Simulation summary

vacant O site near the interface of amorphous Al2O3 on bixbyite-phase In2O3(001), 0.1 Å into the bixbyite In2O3 from interface 2, at a site bonded to 1 Al + 2 In / HSE06 hybrid DFT (remark: one site in one model; a metastable level; this method missed its lab check; includes rebonding) / vertical level above valence band of bixbyite In2O3 (charge 0 to +1): 1.17 eV / E_relax after vertical transition (0 → +1): 1.34 eV / ΔQ between the relaxed geometries of charge states +1 and 0: 11.6 amu^½ Å